DFT-r2SCAN run on orthorhombic Mn1 Zr3 [Immm] finished: magnetic moment per atom = 0.00 μB/atom
r2SCAN+U run on NaPuO2(CO3) [P63/mmc] finished: magnetic moment per atom = 0.00 μB/atom
DFT-r2SCAN run on hexagonal Si1 V3 Zr2 [P63/mmc] finished: magnetic moment per atom = 0.18 μB/atom
r2SCAN+U run on Rb2NaNiF6 [I4/mmm] finished: magnetic moment per atom = 0.10 μB/atom
r2SCAN+rVV10 run on rhombohedral Cs4 Te8 U1 Y3 [R-3m] finished: magnetic moment per atom = 0.19 μB/atom
DFT-r2SCAN run on monoclinic F8 Li2 Na1 Pd1 [P2/m] finished: magnetic moment per atom = 0.08 μB/atom
r2SCAN+U+rVV10 run on monoclinic Cl6 Co1 Cs1 Tl1 [C2] finished: magnetic moment per atom = 0.00 μB/atom
DFT-r2SCAN run on monoclinic Hf1 Mn1 Na2 S4 [P2/m] finished: magnetic moment per atom = 0.00 μB/atom
DFT-r2SCAN run on rhombohedral Mn4 Ta1 Zr1 [R3m] finished: magnetic moment per atom = 0.77 μB/atom
DFT-r2SCAN run on orthorhombic Cu1 Eu2 S3 [Pnma] finished: magnetic moment per atom = 2.17 μB/atom
DFT-r2SCAN run on orthorhombic Ba2 Bi1 Cu4 O8 [Cmmm] finished: magnetic moment per atom = 0.00 μB/atom
r2SCAN+rVV10 run on monoclinic Ce2 Na3 Se6 V1 [C2/m] finished: magnetic moment per atom = 0.33 μB/atom
DFT-r2SCAN run on UNi2Sn [Fm-3m] finished: magnetic moment per atom = 0.00 μB/atom
DFT-r2SCAN run on orthorhombic Co1 Na1 Np2 S4 [Cmcm] finished: magnetic moment per atom = 0.00 μB/atom
r2SCAN+U+rVV10 run on cubic Br6 I2 Mn1 Na6 [Fm-3m] finished: magnetic moment per atom = 0.00 μB/atom
DFT-r2SCAN run on CaFe6Ge6 [P6/mmm] finished: magnetic moment per atom = 0.00 μB/atom
DFT-r2SCAN run on FeCo2 [Cmmm] finished: magnetic moment per atom = 2.22 μB/atom
r2SCAN+U run on tetragonal Gd2 Ni1 O4 [I4/mmm] finished: magnetic moment per atom = 0.00 μB/atom
DFT-r2SCAN run on RbPuNbO6 [C2] finished: magnetic moment per atom = 0.22 μB/atom
DFT-r2SCAN run on orthorhombic Au1 Cu4 Mn1 [Pmmm] finished: magnetic moment per atom = 0.00 μB/atom
r2SCAN+U+rVV10 run on monoclinic NH4Co(HCO2)Cl2 [C2/c] finished: magnetic moment per atom = 0.00 μB/atom
DFT-r2SCAN run on tetragonal Cu1 Sc1 Y2 [P4mm] finished: magnetic moment per atom = 0.39 μB/atom
DFT-r2SCAN run on orthorhombic B7 Co1 Y3 [Cmcm] finished: magnetic moment per atom = 0.00 μB/atom
DFT-r2SCAN run on tetragonal In1 Y1 [P4/mmm] finished: magnetic moment per atom = 0.00 μB/atom
DFT-r2SCAN run on monoclinic As1 Eu1 H1 O4 [P2/c] finished: magnetic moment per atom = 1.00 μB/atom
DFT-r2SCAN run on CsTlCuF6 [Imma] finished: magnetic moment per atom = 0.00 μB/atom
DFT-r2SCAN run on orthorhombic Ag1 Mn1 S4 Zr1 [Imma] finished: magnetic moment per atom = 0.00 μB/atom
DFT-r2SCAN run on monoclinic Al1 Ca2 O6 Ru1 [C2/m] finished: magnetic moment per atom = 0.00 μB/atom
r2SCAN+rVV10 run on Zr3PoCl7 [P1] finished: magnetic moment per atom = 0.00 μB/atom
DFT-r2SCAN run on La3Co2Cu4 [C2/m] finished: magnetic moment per atom = 0.00 μB/atom
DFT-r2SCAN run on Ru3IrO8 [Immm] finished: magnetic moment per atom = 0.04 μB/atom
DFT-r2SCAN run on hexagonal Al1 Ni3 Ta2 [P63/mmc] finished: magnetic moment per atom = 0.39 μB/atom